DFT results

diamond cubic Si, N on a lattice site next to Sn on a lattice site, charge 0, spin 1/2, about C3v symmetry, nucleus: Sn with 3 Si at 2.54 Å and 1 N at 2.84 Å, part of the defect and with the most spin by HSE06 hybrid DFT → site spin magnetisation (Voronoi-cell integration) 0.358 electrons, atomic s spin population ρ_s (PAW sphere) 0.057 electrons, integrated p spin density inside the atomic PAW sphere 0.182 electrons, d contribution to the site's PAW-sphere spin magnetisation -0.002 electrons, f-orbital spin population in the atom's PAW sphere 0.001 electrons